Computed values

MACE-MPA-0 (machine-learned potential) gives Ta3VCo2 in Fmm2 a bulk elastic modulus of 213 GPa.
r²SCAN predicts that Ti3RhCo4Ir4 in P2/m has a bulk elastic modulus of 218 GPa.
EAM (force field) predicts that TiAg4 in I4/m has a bulk elastic modulus of 104 GPa.
r²SCAN gives Zr3Rh2PdIn3 in P-62m a bulk elastic modulus of 142 GPa.
r²SCAN gives LiBaBiI6 in P312 a bulk elastic modulus of 17 GPa.
PET-OMat-S (machine-learned potential) gives Pt2ZnGa2 in P4/mbm a bulk elastic modulus of 133 GPa.
r²SCAN gives RbF2 in I4/mmm a bulk elastic modulus of 24 GPa.
r²SCAN predicts that PtCu3 in Fmmm has a bulk elastic modulus of 189 GPa.
PBEsol predicts that Ta4Au in Fmmm has a bulk elastic modulus of 208 GPa.
PBEsol gives YGaF6 in Fm-3m a bulk elastic modulus of 95 GPa.
PBEsol predicts that CaAu2AgZn2 in P-3m1 has a bulk elastic modulus of 76 GPa.
MACE-MPA-0 (machine-learned potential) predicts that Co4CuAg5Al4 in P-1 has a bulk elastic modulus of 110 GPa.
PBEsol predicts that Pt2Ga2Al in P-3m1 has a bulk elastic modulus of 158 GPa.
HSE06 gives Y3Zn in Cmmm a bulk elastic modulus of 46 GPa.
As measured, AgGaSe2 (I-42d) has a bulk modulus of 59.8 GPa (chalcopyrite). PET-MAD-S 1.6+D3(BJ) (machine-learned potential) predicts that chalcopyrite AgGaSe2 has a bulk elastic modulus of 56 GPa.
PBEsol gives InGaAl3Sb5 in Imm2 a bulk elastic modulus of 51 GPa.